First-principles data

When monoclinic (P21/c) ZrO2 with Sc on 6.25% of the cation sites and compensating vacancies on 1.56% of the O sites (clamped to the polar phase's (001) plane at 0% biaxial strain, in its own lowest orientation, one quasi-random Zr30Sc2O63 cell) is calculated with LDA (remark: not checked against measurements), the average clamped static dielectric constant is 19.0, the static permittivity normal to the film at fixed strain, with its long axis along the film's normal and its twofold axis in the film's plane is 16.1, the mean electronic dielectric constant is 5.26, the smallest principal component of the clamped static dielectric tensor is 15.9, the intermediate principal clamped static permittivity ε^S is 20.2 and the largest principal low-frequency dielectric constant, clamped (fixed strain) is 21.0.
We ran ωB97M-V//r2SCAN+rVV10 on Si2H6 adsorbed on dried non-crystalline SiO2 featuring exposed, strained Si sites and free OH groups at an areal density of 1.4 nm⁻² (1.45 nm² cell) (remark: not checked against measurements; a lower, reacted state exists; one patch of a glass that a learned potential made; the slab has a lower form) and found that its ΔE_ads for the molecularly adsorbed state (negative = stable) is -0.58 eV.
When the conversion of [Ni(H2O)6]²⁺ to the neutral complex [Ni(C4H4O4)(H2O)5] in aqueous solution by uptake of C4H4O4²⁻ and loss of H2O (ligand, in any protonation state: succinate) is calculated with PBE0-D3(BJ)/SMD//B3LYP-D4 with 12 explicit outer waters (remark: the same calculation in ωB97M-V/SMD missed its lab check; the method's mean absolute error on like measurements is 2.2 log units), the log10 of the stability constant at 25 °C is 7.6.
We ran r2SCAN+rVV10 on the reaction Si-H* + AlMe2(OiPr) → Si-AlMe(OiPr)* + CH4 (ligand exchange on a hydrogen-ended surface) on (111)-oriented silicon with H termination (1 H per surface Si) (1.15 nm² cell) (remark: its k-points omit Γ, so the gap may be too wide) and found that its computed gap between the highest occupied and lowest unoccupied levels of the unreacted thin slab (surface states included) is 1.43 eV, its computed E_LUMO − E_HOMO of the thin slab in the TS configuration (surface states counted) is 1.43 eV and its computed thin-slab Eg including surface states after reaction and desorption of any gaseous byproduct is 1.43 eV.
We ran HSE06 on the F–H complex (F_O–H_i) in bixbyite Sc2O3 (in its lowest form at each charge) (remark: not checked against measurements) and found that its change in defect formation energy at -1.5% volumetric strain under hydrostatic deformation, charge state 0 is 74 meV, its change in defect formation energy at +1.5% volumetric strain under hydrostatic deformation, charge state 0 is -75 meV, its formation energy shift for q = 0 under -2% in-plane biaxial strain on (001), energetically preferred orientation is 107 meV, its formation energy shift for q = 0 under +2% in-plane biaxial strain on (001), energetically preferred orientation is -117 meV, its ΔE_form (-1% strain, uniaxial stress ∥ [110], q = 0, most stable orientation) is 4 meV and its ΔE_form (+1% strain, uniaxial stress ∥ [110], q = 0, most stable orientation) is -38 meV.
When F_Ir in the outermost atomic layer of Ir(111) (F relaxes off the site) is calculated with rev-vdW-DF2 (remark: this method missed its lab check on pure metals), the E_f(F_Ir) vs. HF(g) − 0.5 H2(g) and solid Ir is 1.66 eV and the segregation energy E_seg with respect to the same type of site at a depth of 4.4 Å (negative if this site is favoured) is -2.90 eV.
When an N vacancy close to the SiO2/GaN interface for the two polar orientations of GaN (5.9 Å into the GaN from interface 2, the N face, (000-1), of GaN against SiO2, at a site bonded to 4 Ga) is calculated with TASK (remark: one site in one model; one charge is only metastable; the same calculation in HSE06 missed its lab check), the (+2/+1) charge transition level above the VBM of GaN is -0.11 eV.
We ran HSE06 on r2SCAN+rVV10 geometries on a free-standing (001) film of 6 cation layers cut from non-polar orthorhombic (Pbcn) Hf0.5Zr0.5O2 (indexed on a 5.0 × 5.7 × 5.2 Å cell, Hf and Zr in alternate planes, bare) (remark: not checked against measurements; the k-mesh can miss a band edge) and found that its mean IE of the two faces is 7.57 eV, its electron affinity χ (two-surface average) is 2.44 eV and its computed band gap Eg (counting any surface states) is 5.1 eV.